First-principles data

Within rev-vdW-DF2, the CH$_{3}$NHCCH$_{2}$ adsorbate on Co(0001) is found to have a net Bader charge on the adsorbate of -0.42 e, a work function change on adsorption (one adsorbate per 0.85 nm²) of -1.17 eV and a highest harmonic wavenumber of the adsorbate of 3365 cm-1.
SiMe3Cl adsorbed on a free monolayer of MoS2, with one top S in 16 missing (coverage 0.72 per nm², intact) was studied in r²SCAN+rVV10, where its net Bader charge on the adsorbate equals 0.00 e and its vacuum level shift on adsorption equals -0.44 eV.
BuPO3H2 adsorbed on bare W(110) (coverage 0.67 per nm², intact) was studied in r²SCAN+rVV10 (remark: at best metastable, as a reacted form is lower in r2SCAN+rVV10), where its net Bader charge on the adsorbate equals -0.14 e and its work function change on adsorption equals -0.93 eV.
Within rev-vdW-DF2, the MoBr$_{2}$ adsorbate on Mo(110) is found to have a net Bader charge on the adsorbate of -0.61 e, a work function change on adsorption (one adsorbate per 1.12 nm²) of -0.11 eV and a highest harmonic wavenumber of the adsorbate of 242 cm-1.
MeOH adsorbed on fluorinated rutile SnO2(110), with 4.7 terminal F and 4.7 bridging F per nm² (coverage 0.78 per nm², intact) was studied in r²SCAN+rVV10, where its net Bader charge on the adsorbate equals 0.13 e and its vacuum level shift on adsorption equals -0.87 eV.
Within rev-vdW-DF2, CH$_{2}$CCHCCH$_{2}$ on Al/Ni-terminated NiAl(110) is found to have a net Bader charge on the adsorbate of -1.78 e, a work function change on adsorption (one adsorbate per 0.94 nm²) of -0.42 eV and a highest harmonic wavenumber of the adsorbate of 3036 cm-1.
CH2C(O)CHNC adsorbed on Cu(111) was studied in rev-vdW-DF2, where its net Bader charge on the adsorbate equals -1.05 e, its work function change on adsorption (one adsorbate per 0.9 nm²) equals -0.44 eV and its highest harmonic wavenumber of the adsorbate equals 3124 cm-1.
NH adsorbed on Ir(111)-(2×2)-O with 0.25 ML O in fcc hollows (coverage 0.98 per nm², intact) was studied in r²SCAN+rVV10, where its net Bader charge on the adsorbate equals -0.52 e, its work function change on adsorption equals -0.38 eV and its magnitude of the adsorbate's Hirshfeld spin moment equals 0.00 μB.
Within r²SCAN+rVV10, SiMe4 adsorbed on AlN(0001), with NH2 on three in four of the top Al atoms and NH3 on the rest (coverage 1.00 per nm², intact) (remark: the slab has an unscreened polarization field) is found to have a net Bader charge on the adsorbate of -0.01 e and a vacuum level shift on adsorption of 0.25 eV.
Nb(N(CH$_{3}$)$_{2}$)4 adsorbed on the Si-terminated NbSi$_{2}$(10$\bar{1}$2) surface was studied in rev-vdW-DF2, where its net Bader charge on the adsorbate equals -0.53 e, its work function change on adsorption (one adsorbate per 2.05 nm²) equals -1.33 eV and its highest harmonic wavenumber of the adsorbate equals 3055 cm-1.
Within r²SCAN+rVV10, atomic Cl adsorbed on α-cristobalite SiO2(101) with 4.9 Si-CH3 per nm² (coverage 0.61 per nm²) (remark: at best metastable, as a reacted form is lower in r2SCAN+rVV10) is found to have a net Bader charge on the adsorbate of -0.26 e, a vacuum level shift on adsorption of 0.33 eV and a magnitude of the adsorbate's Hirshfeld spin moment of 0.59 μB.
Within rev-vdW-DF2, the CH(SiI)CHCHCHCH ring adsorbed on Co/Si-terminated CoSi(100) is found to have a net Bader charge on the adsorbate of -0.55 e, a work function change on adsorption (one adsorbate per 1.17 nm²) of -0.51 eV and a highest harmonic wavenumber of the adsorbate of 3094 cm-1.
Within r²SCAN+rVV10, hexafluorobutadiene adsorbed on bare C54-TiSi2(001) (coverage 0.64 per nm², intact) (remark: the thin slab distorts; the surface is metastable, as it has a lower form; at best metastable, as a reacted form is lower in r2SCAN+rVV10) is found to have a net Bader charge on the adsorbate of -1.68 e and a work function change on adsorption of 0.15 eV.
SiHMe3 adsorbed on Ru(0001), with a quarter layer of O in hcp hollows (2×2) (coverage 0.99 per nm², intact) was studied in r²SCAN+rVV10 (remark: at best metastable, as a reacted form is lower in r2SCAN+rVV10), where its net Bader charge on the adsorbate equals 0.15 e and its work function change on adsorption equals -1.02 eV.
SiH3SiH2 adsorbed on Si-terminated IrSi(011) (axes b < a < c) was studied in rev-vdW-DF2 (remark: an adsorbate has partly split), where its net Bader charge on the adsorbate equals 0.72 e, its work function change on adsorption (one adsorbate per 1.57 nm²) equals -0.20 eV and its highest harmonic wavenumber of the adsorbate equals 2161 cm-1.
CH$_{3}$CHCH on Si-terminated Mo$_{5}$Si$_{3}$(110) was studied in rev-vdW-DF2, where its net Bader charge on the adsorbate equals -0.50 e, its work function change on adsorption (one adsorbate per 1.01 nm²) equals -0.40 eV and its highest harmonic wavenumber of the adsorbate equals 3015 cm-1.